transition-state theory on r²SCAN+rVV10 predicts that the reaction O-H* + Ru(tmm)(CO)3 → O-Ru(CO)3(tmm·H)* (Ru(tmm)(CO)3 = tricarbonyl(trimethylenemethane)ruthenium) at a full inhibitor layer of butanal (bound by butanal + H* → C4H9O*; 3.0 per nm²), less one molecule per cell, on hydroxylated (-111) surface of monoclinic ZrO2, with 4.5 bridging OH groups per nm² (in-plane cell area 1.33 nm², pressure of the gas 10 Pa) (remark: not checked against measurements; from a constrained structure, not a true saddle; the product can fall back, so it assumes a further step that takes 1 s; the true top may be higher; with estimated vibrations) has a log10 of the net turnover frequency in s⁻¹ at 150 °C, neglecting competing reactions of -7.3, a log10 of the net turnover frequency in s⁻¹ at 250 °C, neglecting competing reactions of -8.5 and a log10 of the net turnover frequency in s⁻¹ at 350 °C, neglecting competing reactions of -9.3.
r²SCAN ΔSCF on r²SCAN+rVV10 geometries gives an Al atom (bonded to 3 C, and to N of the surface) of intact adsorbed AlMe3 on pristine TiN(100) (surface concentration Γ = 0.86 nm⁻²) (remark: its lab check passed, but had no case like this; its calibration, in a metal, may not carry over) an Al 2p3/2 BE (vs. E_F, one-point calibration to experiment) of 73.46 eV.
ωB97M-V without VV10//ωB97X-D3(BJ) predicts that gaseous HfCpF (name: (cyclopentadienyl)fluorohafnium) (remark: not checked against measurements; spin-contaminated) has an electronic contribution to the mean static polarizability of 16.1 Å³.
LC-ωPBE-D3(BJ)/SMD//B3LYP-D4 with no outer waters and a literature proton hydration energy gives the ionization equilibrium C2H4O2S ⇌ H⁺ + C2H3O2S⁻ (aqueous) (ligand, in any protonation state: thioglycolate) (remark: the same calculation in ωB97M-V/SMD missed its lab check; the method's mean absolute error on like measurements is 3.8 log units) an acid dissociation constant (pKa) at 25 °C of 7.7.
scalar-relativistic ωB97M-V gives the isolated neutral Hg–Tl diatomic system (lowest electronic state found, relative to the separated-atom limit) (remark: not checked against measurements) a potential energy of interaction with the atoms 1 Å apart of 408.1 eV and a potential energy of interaction with the atoms 1.1 Å apart of 264.0 eV.
rev-vdW-DF2 gives BH adlayer on the Co(0001) surface (A = 0.85 nm²) (remark: not checked against measurements) an E_f per adsorbate at 21.2 nm⁻² (average, referenced to BH3(g) and H2(g)) of -1.34 eV and an E_f per adsorbate at 23.5 nm⁻² (average, referenced to BH3(g) and H2(g)) of -1.23 eV.
LDA predicts that Ca-doped BaZrO3 perovskite (4 Ca replacing Ba per 8 f.u.) (one quasi-random supercell, stress: none, space group: Pm, pseudocubic axes: a ≤ b ≤ c) (remark: not checked against measurements) has a unit-cell dimension a of 4.058 angstrom, a lattice parameter b of 4.060 angstrom, a length of lattice vector c of 4.069 angstrom and a V_f.u. of 67.04 Å³.
r²SCAN+rVV10//rev-vdW-DF2 gives SiCl_ads + H_ads -> HCl_ads + Si_ads on TaSi2(10-12) (Si-terminated) (remark: the same calculation in rev-vdW-DF2 missed its lab check) an activation energy E_a (reference: reactants adsorbed separately) of 1.99 eV.
r²SCAN+rVV10 predicts that wurtzite-structure AlN containing 8.33 at.% calcium and 8.33 at.% zirconium relative to total cations ((0001) film, +1% biaxial strain, one Al40Ca4Zr4N48 SQS) has a cell volume normalized per cation site of 22.74 Å³, a c/a axial ratio of 1.546, a mean dimensionless internal parameter, u of 0.3903 and a (σ_xx + σ_yy)/2 with z along the plane normal, tensile positive of 3.6 GPa.
transition-state theory on ωB97M-V//r²SCAN+rVV10 predicts that the reaction O-H* + MoO2Cl2 → O-MoO2Cl* + HCl at a full inhibitor layer of hexamethyldisilazane (bound by SiMe3(NHSiMe3) + H* → SiC3H9* + SiC3H11N; 2.8 per nm²), less one molecule per cell, on amorphous SiO2 with 4.1 OH per nm² (1.45 nm² cell, gas at 10 Pa) (remark: not checked against measurements; one patch of a glass that a learned potential made; the slab has a lower form; with estimated vibrations) has an Arrhenius activation energy of the reaction from the adsorbed state at 400 °C of 0.73 eV, a log10 of the forward rate constant from the adsorbed state (s⁻¹) at 400 °C of 6.8, a log10 of the rate constant of the reverse reaction in s⁻¹ at 400 °C of 8.2, an Arrhenius activation energy for desorption of the gaseous product at 400 °C of 0.37 eV, a lg(k_des/s⁻¹) for gaseous product desorption, T = 400 °C of 12.4 and a lg of the reactive collision probability at the surface at 400 °C of -6.6.
r²SCAN predicts that an In atom (bonded to 5 O; 3.68 Å from the defect) at an O vacancy holding one H (charge -1; as H on metal; the missing O was bonded to 3 In and 1 Ga; nearest metals In at 1.6 Å, In at 1.8 Å, In at 2.2 Å, Zn at 3.5 Å and Ga at 3.6 Å) in InGaZnO4 (amorphous) (remark: not checked against measurements; a learned potential made the glass; metals trap two of the electrons, and in HSE06 such forms are almost never as stable as charge +1; without the cell's charged background, about 0.2 eV higher per unit of positive charge; with the core hole its sign may differ) has an initial-state In 1s binding energy relative to the average for indium in the defect-free film of 0.10 eV and a defect-induced initial-state shift in the In 1s binding energy of the same atom of -0.10 eV.
ωB97M-V//ωB97X-D3(BJ) predicts that the loss of O⁻ from InOCl on gas-phase electron attachment to leave neutral InCl (remark: not checked against measurements) has an E_th (thermochemical, 0 K) of 0.60 eV.
HSE06//r²SCAN+rVV10 predicts that the removal of one surface atom as H2O(g) on HF/anatase-TiO2(101) (coverage 5.2 nm⁻², clean starting surface) (cell area 1.16 nm²) (remark: not checked against measurements; an upper bound) has a ΔE_removal at the most favorable site found, with any ligands drawn from the surface of 1.26 eV.
LDA predicts that an SnS-type monolayer of GeS (relaxed from a polar start) (remark: not checked against measurements) has an energy of the valence band top measured from the vacuum level above of -4.680 eV and an E_CBM − E_vac (top side) of -3.514 eV.
HSE06 on r²SCAN+rVV10 geometries gives the antipolar Pbca phase of HfO2 with Ca substituted on 3.12% of the cation sites and 1.56% of the O sites vacant for charge compensation (coherent with the (001) plane of the polar phase at -3% biaxial strain, in its own most stable orientation, one SQS supercell (Hf31CaO63)) (remark: not checked against measurements) a computed electronic band gap (counting any defect levels) of 5.46 eV.
r²SCAN predicts that a nearest-neighbor H_i–H_i pair in sinoite (N2OSi2) (charge 0, Cs symmetry, atom: one of the defect's two H, with 1 H as neighbours) has an Einstein frequency along the stiffest axis (all other atoms fixed) of 3196 cm-1, an Einstein-oscillator wavenumber ν̃_E for one atom vibrating along its second-stiffest axis in an otherwise rigid lattice of 480 cm-1 and a lowest principal Einstein frequency of the atom with the rest of the lattice held fixed of 469 cm-1.